Crystal, Space group, System, Method, Remark, Mean electron mass [m_e]
CaMgV₄O₁₀, Amm2, -, r2SCAN+D3(BJ), -, 3.13
MgZnHg₂SeTe₃, Pmm2, -, HSEsol, -, 0.08
Al2SnSe, I-42d, -, PBEsol, -, 0.08
ScAl₄N₅, Immm, -, GAM, -, 0.49
Sr₅SSe₄, I4/mmm, -, r2SCAN+SOC, doubtful, 0.40
RhTeCl, C2/m, "2D sheet, 1 layer thick", HSEsol, -, 0.41
MgSi2O5, Cmcm, -, PBEsol, -, 0.46
WMo₄S₁₀, Cm, "2D sheet, 1 layer thick", r2SCAN, -, 0.42
InGaSSe, P3m1, "2D sheet, 4-layer", LDA, -, 0.16
CsRbNa₂Zn₂S₄, C2, -, PBEsol, -, 0.26
Ga₂AlN₂P, Imm2, -, r2SCAN+SOC, -, 0.18
Ag₂WSe₄, I-42m, "2D sheet, 1 layer thick", r2SCAN+rVV10, -, 2.08
Ir₄Sb₄Te₃S, R3, -, TASK, -, 0.45
InAl₄As₃Sb₂, Cm, -, SCAN, -, 0.10
MgGa₂SeSTe₂, P1, -, PBEsol, -, 0.18
In2S2Se, R-3m, -, HSEsol, -, 0.25